crystal & system & functional & remark & change in apparent activation energy relative to the clean surface, both measured from the gas phase [eV] \\
\hline
the reaction MoO2(acac)2* → MoO2(acac)* + acac* on Mo(110) precovered with 9.1 NH per nm² & 1.75 nm² cell, acac: acetylacetonate & rev-vdW-DF2 & this method missed its lab check on clean surfaces' barriers; the layer has a lower arrangement that the search missed; the barrier may be too high, as the path starts above the reactants' lowest state; the layer rearranges into a higher form than its reference, and a lower one may exist; only an estimate, as no saddle converged & 3.51 \\
N2H4* decomposition to 2 NH2* on the (10-15) surface of ruthenium already carrying 1.8 cyclopentadienyl (Cp) groups per square nanometer & lateral cell area: 1.69 nm² & optB88-vdW//rev-vdW-DF2 & the same calculation in rev-vdW-DF2 missed its lab check on clean surfaces' barriers; the clean surface's cell may differ in width & 0.26 \\